First-principles data

monoclinic B6P2O11 (No. 5) by DFT (PBE) -> computed E_gap 3.1 eV